First-principles data

Compound & Symmetry & Method & Mean distance from the Se site to its 6 nearest neighbours [Å] \\
\hline
Pb4SnSe5 & No. 12 & HSE06 & 3.071 \\